Computed values

Hf$_{6}$Ga$_{2}$C (P4/mmm) by r²SCAN (remark: doubtful: two programs disagree under PBEsol) => k at 589 nm 2.635
HfAg$_{5}$ (P4/mmm) by LDA (remark: doubtful) => k at 589 nm 4.082
PbS (Cmcm), under an applied pressure of 2 GPa by HSE (remark: doubtful) => k at 589 nm 0.317
B$_{7}$N$_{2}$P$_{5}$ (I-4m2) by GGA-PBEsol (remark: doubtful) => k at 589 nm 0.117
Ga$_{4}$AlP$_{2}$As$_{3}$ (Imm2) by GGA-PBEsol (remark: doubtful) => k at 589 nm 0.441
gurimite (Ba$_{3}$V$_{2}$O$_{8}$) by rMGGAC => k at 589 nm 0.000
In$_{4}$AlP$_{4}$Sb (Imm2), ε$_{biax}$ = +3% in the (001) plane by MS0 (remark: doubtful) => k at 589 nm 0.455
Pb$_{2}$MgMoO$_{6}$ (C2/m) by GGA-PBEsol (remark: doubtful) => k at 589 nm 0.251
Ag$_{3}$CuS$_{2}$ (I4$_{1}$/a), ε$_{biax}$ = +0.8% in the (001) plane by r²SCAN (remark: doubtful) => k at 589 nm 0.479